| crystal | space group | case | functional | remark | magnetic moment per atom [μB per atom] |
|---|---|---|---|---|---|
| MgFe4Sn6 | I-42m | (001) slab, film thickness 9.5 Å | HISS | - | 1.03 |
| LuVO3 | Pnma | (100) slab, film thickness 11.1 Å | DFT (r2SCAN) | - | 0.40 |
| FePtNi | C2 | (100) surface, 8.5 Å film | DFT (r2SCAN) | - | 1.46 |
| IrNi5Cu2 | Immm | - | v2-sregTM | - | 0.22 |
| Hf2FeCu | Fm-3m | (110) slab, film thickness 8.9 Å | hybrid DFT (HSE06) | - | 0.04 |
| Ni7Al | I4/mmm | (100) slab, film thickness 7.0 Å | r²SCAN+rVV10 | - | 0.52 |
| AgMn2AsTe4 | I-42m | - | hybrid DFT (HSE06) | not the ground state | 1.25 |
| CrPdAs | Pnma | - | hybrid DFT (HSE06) | - | 1.07 |
| Co3NiCu2 | Pm | - | DFT (PBEsol) | - | 0.93 |
| Co2IrNi3GeSi5 | Pmm2 | - | DFT (LDA) | - | 0.05 |
| V3Ru2Fe2 | - | (0001) film, about 12 Å thick (on the ordered crystal's own axes) | GAM | doubtful | 0.36 |
| B2 DyAl | - | - | hybrid DFT (HSE06) | - | 2.47 |
| SrFeCoSi2 | I-4m2 | (100) surface, 5.9 Å film | DFT (r2SCAN) | - | 0.59 |
| Ir4Ni4Pd | I4/mmm | - | optB86b-vdW+SOC | - | 0.19 |
| MnAg3Se4 | I-42m | - | AM05 | - | 0.26 |
| V3Se4 | C2/m | - | DFT (LDA) | not the ground state | 0.27 |